Calculated properties

Li₄OsH₆ [R-3c]
functional: r2SCAN shifted to the HSE06 gap + SOC
refractive index at long wavelengths: 1.98
electronic permittivity: 3.93
refractive index at 589 nm: 2.04
birefringence at long wavelengths: 0.016
birefringence at 589 nm: 0.020
Abbe number: 24

Rb₃Be₂F₈ [R-3m]
functional: r²SCAN
resistivity times mean free path along worst axis: 120 ×10⁻¹⁶ Ω m²
spin polarisation of current: -100 %

Li₂PbSnCl₈ [P-1]
functional: r2SCAN+rVV10
electron mass (at 27° from the normal to the ac plane): 2.0 m_e
electron mass (at 13° from [10−1]): 3.5 m_e
electron mass (at 17° from [111]): 36 m_e

Nb₆Mo₂Ga [P-3m1]
functional: r²SCAN
nearest neighbours (Nb–Mo): 2.76 Å
nearest neighbours (Nb–Ga): 2.77 Å
nearest neighbours (Nb–Nb): 2.77 Å

CdRh₂S₄ [Fd-3m]
functional: r²SCAN
mean Bader charge (Cd): 0.90 e
mean Bader charge (Rh): 0.64 e
mean Bader charge (S): -0.54 e

Y₂Co₃Al [P6₃/mmc]
functional: r²SCAN
mean spins with what they induce (Co): 1.31 μB

CsFe(SO₄)₂ [P-3m1]
functional: r2SCAN+U
formation energy: -1.77 eV/atom

ScMn₄Pd₁₅ [P4/mmm]
functional: r²SCAN
states at the Fermi level per eV per atom of its element (Sc 3d): 0.33
states at the Fermi level per eV per atom of its element (Mn 3d): 0.18
states at the Fermi level per eV per atom of its element (Pd 4d): 0.75

Co₃TeO₈ [R-3m]
functional: r2SCAN+U+rVV10
sunlight absorbed by an opaque piece: 81 %
daylight through a 10 nm film: 87 %
width of hyperbolic range: 0.00 eV
mean interband ε2 from 800 to 2500 nm: 2.0

BaCuV2O7 [Pnma]
functional: r2SCAN+U
mean spins with what they induce (Cu): 1 μB

MgIn2 [Cmcm]
functional: r²SCAN
reflectance (450 nm): 90 %
reflectance (550 nm): 90 %
reflectance (633 nm): 90 %
reflectance (650 nm): 90 %

Sc₄Zr₅ [I4/mmm]
functional: r²SCAN
states at the Fermi level: 1.37 per eV per atom

Hf₂Ni₂InSb [I-42d]
functional: r2SCAN + SOC
r2SCAN gap with the coupling: 0.42 eV

TiRu4Si3 [Pmmm]
functional: r²SCAN
resistivity times mean free path along worst axis: 71.3 ×10⁻¹⁶ Ω m²

HfPt₂Ga₂ [Pmmn]
functional: r²SCAN
nearest neighbours (Pt–Ga): 2.54 Å
nearest neighbours (Hf–Pt): 2.64 Å

Cs2ReO3Cl3 [Pnma]
functional: r2SCAN+rVV10
shear modulus: 8.3 GPa
Young's modulus: 21.7 GPa
Poisson ratio: 0.31
density: 4.47 g/cm³
hydrostatic bulk modulus: 18.7 GPa
universal anisotropy index: 0.34

perovskite LaErO₃
functional: r2SCAN shifted to the HSE06 gap
remark: 4f levels left out
onset of direct absorption at 1 per μm: 6.48 eV
calculated onset above band gap: 0.08 eV
onset of direct absorption at 10 per μm: 6.69 eV
direct absorption at 589 nm: 0.00 per μm
efficiency of an ideal solar cell 0.5 μm thick by direct absorption: 0.0 %

HfZr6Bi2 [P-62m]
functional: r²SCAN
wavelength (dip in reflectance): 460 nm
reflectance (dip in reflectance): 46 %

La3MnGaS7 [P63]
functional: r²SCAN
band centre from the valence band top (filled shells, Ga 4s): -7.92 eV
electrons per atom (filled shells, Ga 4p): 1.7
electrons per atom (filled shells, S 3p): 4.8
band centre from the valence band top (filled shells, S 3p): -2.43 eV

Hf6Co7Al16 [Fm-3m]
functional: r²SCAN
bulk modulus: 144 GPa

Mg₂SnSiP₄ [I-4]
functional: r²SCAN
shear modulus: 33.4 GPa
Young's modulus: 86.6 GPa
Poisson ratio: 0.29
density: 2.90 g/cm³
hydrostatic bulk modulus: 70.1 GPa
universal anisotropy index: 0.85

CaH₄P₂O₈ (monobasic calcium phosphate) [P-1]
functional: r²SCAN
bulk over shear modulus: 1.57
longitudinal sound speed: 4.42 km/s
transverse sound speed: 2.59 km/s
mean sound speed: 2.88 km/s
Debye temperature: 387 K
minimum lattice thermal conductivity: 1.1 W/(m K)

U₂AsON [P3m1]
functional: r²SCAN
volume: 17.8 Å³/atom

AuGaSi [C2/m]
functional: r²SCAN
states at the Fermi level per eV per atom of its element (Au 5d): 0.11
states at the Fermi level per eV per atom of its element (Ga 4s): 0.12
states at the Fermi level per eV per atom of its element (Ga 4p): 0.31
states at the Fermi level per eV per atom of its element (Si 3p): 0.19

Ta2Cr3Al [R-3m]
functional: r²SCAN
mean Bader basin volume (Ta): 16.3 Å³
mean Bader basin volume (Cr): 14.5 Å³
mean Bader basin volume (Al): 7.8 Å³

La2MnRhSi4 [Amm2]
functional: r²SCAN
plasma frequency: 1.91 eV
rms Fermi velocity: 2.53 ×10⁵ m/s
resistivity times mean free path: 36.4 ×10⁻¹⁶ Ω m²
lowest plasma frequency: 1.86 eV
highest plasma frequency: 1.94 eV
resistivity times mean free path along best axis: 33.9 ×10⁻¹⁶ Ω m²

K₂ZrTeS₂ [Cmcm]
functional: r2SCAN+rVV10
formation energy: -1.58 eV/atom

La4NiSn8 [Pmm2]
functional: r²SCAN
mean Bader basin volume (La): 24.2 Å³
mean Bader basin volume (Ni): 16.7 Å³
mean Bader basin volume (Sn): 31.6 Å³

Cs5AgI4 [I4/mmm]
functional: r2SCAN+rVV10
hole mass (in the ab plane): 0.72 m_e

La₃FeBi [R3m]
functional: r2SCAN+rVV10
unscreened plasma energy of free electrons: 4.35 eV
lowest plasmon: 10.07 eV
sunlight absorbed by an opaque piece: 48 %
daylight through a 10 nm film: 25 %
width of hyperbolic range: 0.00 eV
mean interband ε2 from 800 to 2500 nm: 20

Y₂PdPt [Pmn2₁]
functional: r²SCAN
volume: 22.1 Å³/atom

C₁₅H₁₀ClNO₂ [P-1]
functional: r2SCAN+rVV10
quadrupole coupling size (Cl): 67.4 MHz
highest NQR line (Cl): 33.9 MHz